| Compound | Case | Functional | Remark | Gas-phase electronic part of the Gibbs energy barrier at 25 °C [kJ/mol] | Continuum solvation part of the Gibbs energy barrier at 25 °C [kJ/mol] | Zero-point part of the Gibbs energy barrier at 25 °C [kJ/mol] | Thermal enthalpy part of the Gibbs energy barrier at 25 °C [kJ/mol] | Entropic (-TΔS) part of the Gibbs energy barrier at 25 °C [kJ/mol] |
|---|---|---|---|---|---|---|---|---|
| aqueous-phase cleavage of the SiF2-Si backbond by HF on an edge of the H-capped Si10 cage model of Si(100) | 3 further explicit waters, etchant at 1 mol/L, associative path | ωB97M-V/SMD//B3LYP-D4 | this method missed its lab check; B3LYP-D4 and ωB97M-V disagree, so the saddle may be misplaced | 34.6 | -19.1 | -6.1 | 2.9 | 45.9 |
| aqueous cleavage of the Si-N bond of Si(SiH3)(NH2)2-NHSiH3 (a cluster model of silicon-rich nitride) by water | 3 further explicit waters, in pure water, associative path | ωB97M-V/SMD//B3LYP-D4 | this method missed its lab check; ωB97M-V's Si-N barriers are far below those from measured etch rates | 22.4 | -2.2 | 6.9 | -2.1 | 48.4 |
| aqueous-phase Si–O bond scission in the SiO2 model cluster Si(OH)3-OSiH3 by H2O with the assistance of ethylenediamine (EDA) | 3 further explicit waters, etchant at 1 mol/L, associative path | ωB97M-V/SMD//B3LYP-D4 | this method missed its lab check | -17.2 | -18.0 | 21.6 | -6.0 | 68.4 |
| Si–O bond rupture in Si(OH)3-OH on reaction with H3PO4 in aqueous medium | 3 further explicit waters, etchant at 1 mol/L, associative path | ωB97M-V/SMD//B3LYP-D4 | this method missed its lab check | -67.9 | 61.2 | 10.5 | -5.6 | 64.2 |
| the aqueous oxidation of the Ge-Ge bond of GeH2(GeH3)-GeH3 (a cluster model of germanium) by H2O2 | 3 further explicit waters, etchant at 1 mol/L, one-step oxidation | ωB97M-V/SMD//B3LYP-D4 | this method missed its lab check; B3LYP-D4 and ωB97M-V disagree, so the saddle may be misplaced; probably too high, as this functional overestimates saddles with a long O-O bond; ωB97M-V's barriers for Ge and SiGe are far above those from measured etch rates | 81.2 | 50.9 | -2.9 | 1.7 | 48.6 |
| wet-etch step in which HF and H3O⁺ in water jointly break the Si-O bond of the SiO2 cluster model SiF3-OSiH3 | 3 further explicit waters, etchant at 1 mol/L, its parts already together, associative path | ωB97M-V/SMD//B3LYP-D4 | this method missed its lab check | -38.9 | 16.3 | 13.7 | 2.9 | 48.4 |
| aqueous cleavage of the Sn-O bond of Sn(CH3)(OH)2-OSn(OH)2CH3 (a cluster model of a tin-oxo resist) by HF2⁻ | 3 further explicit waters, etchant at 1 mol/L, a path on which the metal first binds the new group | ωB97M-V/SMD//B3LYP-D4 | this method missed its lab check; the metal has fewer neighbors than in many solids, so may react far more easily than its film; the metal may hold too few waters; ωB97M-V's barriers on metals are below measured ones; forms with a further bridge, which can be much lower, were left out | 62.0 | -22.5 | -6.3 | 0.8 | -3.0 |
| aqueous-phase Si–O bond scission in the SiO2 model cluster Si(OSiH3)2(OH)-OSiH3 by H2O with the assistance of ethylenediamine (EDA) | 3 further explicit waters, etchant at 1 mol/L, associative path | ωB97M-V/SMD//B3LYP-D4 | this method missed its lab check | -9.8 | -14.4 | 7.0 | -4.7 | 70.1 |
| Si-Si scission by NH3(aq) (Si model cluster: Si(OH)3-SiH3) | 3 further explicit waters, etchant at 1 mol/L, associative path | ωB97M-V/SMD//B3LYP-D4 | this method missed its lab check | 47.2 | -17.5 | 10.0 | -2.8 | 58.1 |
| the aqueous cleavage of the Si-N bond of Si(OH)3-NHCH3 (a cluster model of SiCN) by F⁻ | 3 further explicit waters, etchant at 1 mol/L, associative path | ωB97M-V/SMD//B3LYP-D4 | this method missed its lab check; ωB97M-V's Si-N barriers are far below those from measured etch rates | -106.8 | 71.7 | 12.3 | -8.9 | 72.8 |
| the aqueous cleavage of the Si-N bond of Si(OH)3-NH2 (a cluster model of silicon nitride) by water (helped by F⁻) | 3 further explicit waters, etchant at 1 mol/L, associative path | ωB97M-V/SMD//B3LYP-D4 | this method missed its lab check; a lower path may exist; ωB97M-V's Si-N barriers are far below those from measured etch rates | -31.1 | 31.7 | 6.7 | -1.4 | 52.4 |
| aqueous oxidation of the Si-H bond of Si(SiH3)(CH3)(OH)-H (a cluster model of silicon with carbon) by H2O2 | 3 further explicit waters, etchant at 1 mol/L, multistep oxidation | ωB97M-V/SMD//B3LYP-D4 | this method missed its lab check | 15.4 | 51.7 | -1.0 | -3.8 | 58.9 |
| Ge–Ge bond-breaking reaction of NH4⁺/HF2⁻ with GeH2(GeH3)-GeH3, a cluster model for germanium, in water | 3 further explicit waters, etchant at 1 mol/L, its parts already together, direct path with no adduct | ωB97M-V/SMD//B3LYP-D4 | this method missed its lab check; ωB97M-V's barriers for Ge and SiGe are far above those from measured etch rates | 137.9 | -41.9 | 4.5 | 2.1 | 48.6 |
| aqueous germanium–hydrogen bond oxidation in the Ge(SiH3)(OH)2–H cluster model of SiGe with HO2⁻ as the oxidizing agent | 3 further explicit waters, etchant at 1 mol/L, one-step oxidation | ωB97M-V/SMD//B3LYP-D4 | this method missed its lab check; probably too high, as this functional overestimates saddles with a long O-O bond; ωB97M-V's barriers for Ge and SiGe are far above those from measured etch rates | -24.8 | 70.3 | 3.0 | 0.0 | 52.3 |
| Zn-O bond cleavage in Zn(OH)(H2O)2-OIn(OH)2(H2O) (a cluster model for In, Ga, Zn or Sn oxides such as IGZO or ITO) by HF2⁻ in aqueous solution | 3 further explicit waters, etchant at 1 mol/L, a path on which the metal first binds the new group | ωB97M-V/SMD//B3LYP-D4 | this method missed its lab check; the metal has fewer neighbors than in many solids, so may react far more easily than its film; the metal may hold too few waters; ωB97M-V's barriers on metals are below measured ones; forms with a further bridge, which can be much lower, were left out | 53.4 | -6.1 | -8.5 | 1.3 | -3.6 |
| aqueous cleavage of the Si-O bond of Si(CH3)2(CH2OC(O)(C(CH3)(=CH2)))-OCH2CH3 by OH⁻ | 3 further explicit waters, etchant at 1 mol/L, associative path | ωB97M-V/SMD//B3LYP-D4 | this method missed its lab check | -64.3 | 49.0 | 11.8 | -2.7 | 61.7 |
| Si-N cleavage reaction in silicon nitride wet etching by aqueous OH⁻ (model cluster Si(OH)3-NHSiH3) | 3 further explicit waters, etchant at 1 mol/L, associative path | ωB97M-V/SMD//B3LYP-D4 | this method missed its lab check; ωB97M-V's Si-N barriers are far below those from measured etch rates | 47.2 | 5.5 | -3.5 | -5.4 | 13.2 |
| cleavage of the Ge–Ge bond in Ge(OH)3-GeH3 (Ge cluster model) by F⁻ in aqueous solution | 3 further explicit waters, etchant at 1 mol/L, associative path | ωB97M-V/SMD//B3LYP-D4 | this method missed its lab check; ωB97M-V's barriers for Ge and SiGe are far above those from measured etch rates | -75.2 | 145.2 | -1.2 | -5.7 | 68.0 |
| aqueous cleavage of the Ti-N bond of Ti(OOH)(OH)2-NHTi(OH)3 (a cluster model of titanium nitride in peroxide) by HO2⁻ (keeping its O-O bond) | 3 further explicit waters, etchant at 1 mol/L, a path on which the metal first binds the new group | ωB97M-V/SMD//B3LYP-D4 | this method missed its lab check; the metal has fewer neighbors than in many solids, so may react far more easily than its film; the metal may hold too few waters; ωB97M-V's barriers on metals are below measured ones; forms with a further bridge, which can be much lower, were left out | 58.4 | -39.3 | -1.5 | -7.7 | 19.0 |
| Si–O bond cleavage in Si(OH)2F-OSiH3 (SiO2 cluster model) by acetic acid in aqueous solution | 3 further explicit waters, etchant at 1 mol/L, associative path | ωB97M-V/SMD//B3LYP-D4 | this method missed its lab check | -0.9 | 9.4 | 10.3 | -3.1 | 61.0 |
| aqueous cleavage of the Ge-Ge bond of Ge(OGeH3)3-GeH3 (a cluster model of germanium under its native oxide) by water | 3 further explicit waters, in pure water, associative path | ωB97M-V/SMD//B3LYP-D4 | this method missed its lab check; ωB97M-V's barriers for Ge and SiGe are far above those from measured etch rates | 135.2 | -35.6 | 4.1 | -4.2 | 55.9 |
| hydrolysis of the Ge–Si bond in the SiGe cluster model GeH(GeH3)2-SiH3 by H2O in aqueous solution | 3 further explicit waters, in pure water, direct path with no adduct | ωB97M-V/SMD//B3LYP-D4 | this method missed its lab check; ωB97M-V's barriers for Ge and SiGe are far above those from measured etch rates | 228.9 | -68.4 | -1.6 | 2.1 | 40.9 |
| wet-etch step in which aqueous F⁻ breaks the Ge-Sn bond of the GeSn cluster model GeH3-SnH3 | 3 further explicit waters, etchant at 1 mol/L, direct path with no adduct | ωB97M-V/SMD//B3LYP-D4 | this method missed its lab check | 30.0 | 79.0 | -9.2 | 1.6 | 44.3 |
| Si nitride Si-N bond cleavage by F⁻ (Si(NH2)2F-NHSiH3 cluster, water as solvent) | 4 further explicit waters, etchant at 1 mol/L, associative path | ωB97M-V/SMD//B3LYP-D4 | this method missed its lab check; probably overstates the barrier, as another protonated group would leave first; ωB97M-V's Si-N barriers are far below those from measured etch rates | 41.1 | 19.5 | 4.4 | -7.5 | 19.3 |